{"formula": "clean (111) surface of iridium", "case": "C atom (bonded to 2 H, N and C; C-N 1.46 Å, C-C 1.52 Å) of intact adsorbed Zr(NEtMe)4, adsorbed at a surface density of 0.63 × 10¹⁴ per cm²", "xc": "RPBE ΔSCF on r2SCAN+rVV10 geometries", "remark": "its lab check passed, but had no case like this", "EB(C 1s) (EF = 0, calibrated to one experimental line) [eV]": 284.73}
{"formula": "aluminum nitride", "case": "scandium at the aluminum position next to a native nitrogen interstitial (Sc(Al)–N(i)), charge -3, atom: N with 5 Al at 1.91 to 2.03 Å, 1 Sc at 2.12 Å and 3 N at 2.28 to 2.33 Å, part of the defect", "xc": "HSE06 ΔSCF on r2SCAN geometries", "remark": "such values missed their lab check", "ΔBE(N 1s) vs. defect-free bulk [eV]": -3.89}
{"formula": "amorphous In-Ga-Zn-O (In:Ga:Zn = 2:1:3)", "case": "O atom (bonded to 3 In and 1 Zn; 3.49 Å from the defect) at interstitial H (charge +1; as a hydroxyl; nearest metals Ga at 2.2 Å, Zn at 2.4 Å, Zn at 2.6 Å, Ga at 2.9 Å and In at 2.9 Å)", "xc": "r2SCAN", "remark": "not checked against measurements; a learned potential made the glass; without the cell's charged background, about 0.2 eV higher per unit of positive charge; with the core hole its sign may differ", "ΔEB(O 1s, initial state) with respect to the pristine-film O average [eV]": 0.09, "O 1s binding energy shift without final-state effects, relative to the same atom in the absence of the defect [eV]": 0.13}
{"formula": "(SH + H)/Ge(100)-(2×1) (one pair per dimer, all SH on one side of the row)", "case": "Hf atom (in Cl3Hf; bonded to 3 Cl, and to 2 S of the surface) of the adsorbed product of the step S-H* + HfCl4 → S-HfCl3* + HCl, adsorbed at a surface density of 0.78 × 10¹⁴ per cm²", "xc": "r2SCAN+rVV10", "remark": "the product may have lower forms", "Hf-Cl bond length (min) [angstrom]": 2.30, "length of the longest hafnium–chlorine bond [angstrom]": 2.39, "shortest Hf(adsorbate)–S(surface) bond length [angstrom]": 2.42, "length of the longest bond from hafnium to surface sulfur [angstrom]": 2.69, "z − z(top heavy atom of the adsorbate-free surface) [angstrom]": 0.7}
{"formula": "the reaction MoH2Cp2* → MoH2(cyclo[CCHCHCHCH])(Cp)* + H* on Mo(111)", "xc": "rev-vdW-DF2", "remark": "this method puts whole depositions too far uphill; an adsorbate's ring lies on the surface, and has nearly left its metal", "energy of reaction with all species adsorbed separately [eV]": -0.31}
{"formula": "aqueous-phase scission of the Si-O linkage by HF2⁻ in the Si(CH3)(OH)2-OSiH3 cluster representing an organosilicate low-κ dielectric", "case": "with 6 extra explicit water molecules and 1 M etchant, via an associative route", "xc": "LC-ωPBE-D3(BJ)/SMD//B3LYP-D4", "remark": "this method missed its lab check", "Gibbs energy change ΔG for forming the prereaction complex from the separated reactants at 25 °C [kJ mol⁻¹]": 17.3, "ΔG‡(TS1) vs. separated reactants (Si–F formation, 25 °C) [kJ mol⁻¹]": 63.4, "free energy ΔG of the reaction intermediate referenced to infinitely separated reactants (adduct, 25 °C) [kJ mol⁻¹]": 52.3, "ΔG‡ of the second TS (Si–O scission with H transfer, 25 °C) measured from the separated reactants [kJ mol⁻¹]": 57.1, "product-complex free energy at 25 °C, referenced to the free reactants [kJ mol⁻¹]": 14.1}
{"formula": "amorphous In-Ga oxide (In:Ga = 1:5)", "case": "O atom (bonded to 1 In and 2 Ga; 3.80 Å from the defect) at interstitial H (charge +1; as a hydroxyl; nearest metals Ga at 2.5 Å, Ga at 2.6 Å, In at 2.8 Å, Ga at 2.8 Å and Ga at 2.8 Å)", "xc": "LAK on r2SCAN geometries", "remark": "such values missed their lab check; a learned potential made the glass; includes a lasting rearrangement of the glass", "NQCC C_Q for ¹⁷O [MHz]": 4.78}
{"formula": "Ti(NH3)CpCl adsorbed on N/Ti-terminated TiN(100)", "xc": "RPBE//rev-vdW-DF2", "remark": "the same calculation in rev-vdW-DF2 missed its lab check", "E_f [Ti(s)/CH4(g)/HCl(g)/NH3(g)/H2(g) references] [eV]": 4.15}
{"formula": "gallium nitride", "case": "phosphorus at the nitrogen position next to a native gallium interstitial (P(N)–Ga(i)), spin-polarized, total moment 1 μB at charge state +2 and 0 μB at charge state +1", "xc": "HSE06", "remark": "one charge is never the lowest (negative U); such barriers missed their lab check, and real ones can be far lower", "classical electron capture barrier at charge +2 from the configuration coordinate diagram [eV]": 0.12, "Marcus-theory energy barrier to electron capture, initial charge +2 [eV]": 0.07, "Eb,p (classical, CC diagram, q = +1 before capture) [eV]": 0.37, "non-radiative hole-capture barrier by Marcus theory, starting from charge state +1 [eV]": 0.29}
{"formula": "O-vacancy defect near the interface of an amorphous HfO2 film on amorphous SiO2 (model #2)", "case": "1.2 Å into the amorphous SiO2 from interface 1, total charge 0, reaction: Si-Si + HF → Si-F + H-Si", "xc": "r2SCAN + transition-state theory with a kT/h prefactor", "remark": "one path at one site in one model; an end point may not be fully relaxed; may include a change elsewhere in the stack; the reactants have a lower arrangement; not checked against measurements", "log₁₀ of the forward reaction rate (s⁻¹) including zero-point energy at 125 °C": -5.2, "log₁₀ of the forward reaction rate (s⁻¹) including zero-point energy at 400 °C": 2.4}
{"formula": "clean (111) surface of rhodium", "case": "W atom (in Cl4W; bonded to 4 Cl, and to 3 Rh of the surface) of the adsorbed product of the step WCl5 → WCl4* + Cl*, adsorbed at a surface density of 1.01 × 10¹⁴ per cm²", "xc": "RPBE ΔSCF on r2SCAN+rVV10 geometries", "remark": "not checked against measurements; the product may have lower forms; less sure for a transition metal in a compound", "EB(W 4f7/2) + Φ(adsorbate-free surface) − EB(W 4f7/2 of W bonded to 6 F in gas-phase WF6) [eV]": -7.77}
{"formula": "monoclinic HfO2", "sg": "P21/c", "case": "Si on Hf's site next to W on Hf's site, charge -2, spin 1, about C1 symmetry, nucleus: O with 3 Hf at 2.04 to 2.15 Å, 2.76 Å from the atom with the most spin", "xc": "HSE06", "remark": "may be spin-contaminated", "¹⁷O isotropic hyperfine coupling constant [MHz]": -19.1, "¹⁷O anisotropic HFCC A_aniso (A∥ = A_iso + 2A_aniso) [MHz]": -2.50, "nuclear quadrupole coupling constant of ¹⁷O [MHz]": 1.94, "EFG asymmetry parameter η": 0.39, "Voronoi atomic spin population ρ [electrons]": 0.054, "atomic s spin population ρs (PAW sphere) [electrons]": 0.004}
{"formula": "reduced-density amorphous InGaZnO4 (ρ = 4.75 g cm⁻³)", "case": "Zn atom (neighbours O at 1.90, 2.03 and 2.20 Å; H at 1.68 Å; nearest metal Zn at 2.68 Å; 1.68 Å from the defect) at an O vacancy holding one H (charge 0; as H on metal; the missing O was bonded to 2 In and 1 Zn; nearest metals In at 2.1 Å, Zn at 2.2 Å, In at 2.4 Å, Ga at 3.1 Å and Ga at 3.8 Å)", "xc": "LAK on r2SCAN geometries", "remark": "a learned potential made the glass; it may ionize in a larger cell; this form is never the stable one in HSE06", "s contribution to the local spin moment in the PAW sphere [electrons]": 0.006, "on-site p spin magnetisation within the PAW radius [electrons]": 0.005, "d-projected spin population within the atomic PAW sphere [electrons]": 0.005}
{"formula": "non-crystalline In-Zn oxide of metal composition In:Zn = 5:1", "case": "In atom (bonded to 5 O; to 6 O without the defect; 2.29 Å from the defect) at an O vacancy (charge +2; the missing O was bonded to 3 In; nearest metals In at 2.3 Å, In at 2.4 Å, In at 2.4 Å, In at 3.2 Å and In at 3.5 Å)", "xc": "r2SCAN", "remark": "not checked against measurements; a learned potential made the glass; without the cell's charged background, about 0.2 eV higher per unit of positive charge; with the core hole its sign may differ", "ΔEB(In 1s, initial state) with respect to the pristine-film In average [eV]": 0.20, "In 1s binding energy shift without final-state effects, relative to the same atom in the absence of the defect [eV]": 0.56}
{"formula": "HZO", "sg": "#7", "case": "magnesium at the hafnium position next to tantalum at the hafnium position (Mg(Hf)–Ta(Hf)), polar orthorhombic phase, Hf and Zr in alternate (001) planes, charge -2, spin 1/2, about C1 symmetry, nucleus: O with 1 Ta at 2.05 Å, 1 Zr at 2.13 Å and 1 Hf at 2.16 Å, 2.05 Å from the atom with the most spin", "xc": "HSE06", "spin-up minus spin-down p occupation in the atom's PAW sphere [electrons]": 0.003}
{"formula": "gas-phase formation of Re(C2H5)Cl4 and Zn(C2H5)Cl from ReCl5 and Zn(C2H5)2 via ligand exchange", "xc": "transition-state theory with Eckart tunneling on ωB97M-V//ωB97X-D3(BJ) (ωB97X-V for some structures)", "remark": "not checked against measurements; overstated, as the saddle lies below the reactants; strong spin-orbit coupling is left out", "log10 of the per-collision reaction probability at 100 °C in the high-pressure limit": -3.6, "log10 of the per-collision reaction probability at 200 °C in the high-pressure limit": -4.2, "log10 of the per-collision reaction probability at 300 °C in the high-pressure limit": -4.5, "log10 of the per-collision reaction probability at 400 °C in the high-pressure limit": -4.7}
{"formula": "amorphous In-Ga-Zn-O (In:Ga:Zn = 2:1:2)", "case": "H on metal at interstitial H (charge -1)", "xc": "HSE06 on r2SCAN geometries", "remark": "such values missed their lab check, which had only other elements; a learned potential made the glass; some sites aren't minima in HSE06; some sites include a lasting rearrangement of the glass; most sites probably have a lower form", "mean magnitude of the ²H quadrupolar coupling constant C_Q over 28 sites [MHz]": 0.058, "lower end of the range of ²H C_Q magnitudes at 28 sites [MHz]": 0.037, "largest ²H NMR quadrupolar coupling magnitude C_Q in a set of 28 sites [MHz]": 0.087, "²H C_Q magnitude std. dev. (1σ, 28 sites) [MHz]": 0.015, "⟨abs(C_Q)⟩ of ²H over 3 sites bonded to 2 Ga [MHz]": 0.070, "⟨abs(C_Q)⟩ of ²H over 5 sites bonded to 2 In [MHz]": 0.047}
{"formula": "α-alumina", "sg": "#167", "case": "copper in an interstitial position (Cu(i)), charge state +2, 1 unpaired electron, free-carrier scattering neglected, defect concentration 1×10²⁰ cm⁻³, directionally averaged", "xc": "HSE06 (partly with r2SCAN force constants) + T-matrix and Boltzmann transport", "remark": "the same calculation in r2SCAN missed its lab check on dopants that give free carriers; the defect's scattering is probably a little low; leaves out scattering by the defect's spin or reorientation", "phonon thermal conductivity at 300 K including only the defect's force-constant perturbation and not its mass [W/(m K)]": 27.9}
{"formula": "V_O near the interface of SiO2 on Si0.75Ge0.25(110), Si0.75Ge0.25 lattice-matched in plane to Si", "case": "interface 2, depth 3.4 Å into a-SiO2, 2 silicon neighbors", "xc": "HISS", "remark": "one site in one model; one charge is only metastable; its rebonding leaves an atom further out short of a bond; the same calculation in HSE06 missed its lab check", "trap energy ET − EV for the +2/0 transition, with respect to the Si0.75Ge0.25 valence band [eV]": -0.26}
{"formula": "ferroelectric lithium tantalate", "sg": "#161", "case": "platinum at the tantalum position (Pt(Ta))", "xc": "r2SCAN with HSE06 band edges", "remark": "a further charge may be stable; the carriers may be the host's own; a charge may not be stable", "maximum stable charge state [e]": 3}
{"formula": "reaction Cu(hfac)(vtms)* → Cu(CF3C(O)CC(CF3)O)(vtms)* + H* on Al/Cu-terminated η2-CuAl(001) (axes b < c < a)", "case": "hfac: hexafluoroacetylacetonate, vtms: vinyltrimethylsilane, SiC5H12", "xc": "harmonic transition-state theory on r2SCAN+rVV10//rev-vdW-DF2", "remark": "the same calculation in rev-vdW-DF2 missed its lab check on barriers; the barrier may be too low, as DFT didn't follow the whole path; a much lower path may exist; it probably has a faster way to split", "log10(kf/s⁻¹) at 200 °C": -6.8, "log10(kf/s⁻¹) at 300 °C": -3.3, "log10(kf/s⁻¹) at 400 °C": -0.7, "log10 of the reverse rate constant in s⁻¹ at 300 °C, per site at unit coverages": 5.6, "log10 of the reactive sticking coefficient at 300 °C": 0.0}
{"formula": "pristine monoclinic WO3(001) slab after swapping 0.9 O atoms per nm² for 2 Cl atoms each", "case": "reaction O(surface) + Cl2(g) → 2 Cl(surface) + 1/2 O2(g), in-plane supercell area: 1.08 nm2", "xc": "r2SCAN+rVV10", "remark": "not checked against measurements", "mean reaction energy between zero coverage and this coverage [eV]": 0.13}
{"formula": "amorphous In-Ga-Zn-O (In:Ga:Zn = 5:1:3)", "case": "O atom (bonded to 1 In and 3 Zn; to 2 In and 2 Zn without the defect; 2.72 Å from the defect) at interstitial H (charge -1; as H on metal; nearest metals In at 1.8 Å, In at 1.9 Å, Zn at 2.8 Å, Ga at 2.9 Å and Zn at 3.2 Å)", "xc": "r2SCAN", "remark": "such values missed their lab check; a learned potential made the glass; usually not the lowest form at this charge", "NQCC C_Q for ¹⁷O [MHz]": 2.39, "EFG asymmetry parameter η": 0.58}
{"formula": "niobium nitride", "sg": "#187", "case": "gallium at the niobium position (Ga(Nb))", "xc": "r2SCAN", "q_Bader(Ga) [e]": 1.00, "Ga magnetic moment [Bohr magnetons]": 0, "V_rel [Å³]": -0.4, "closest Ga-N contact [angstrom]": 2.30, "closest Ga-Nb contact [angstrom]": 2.87}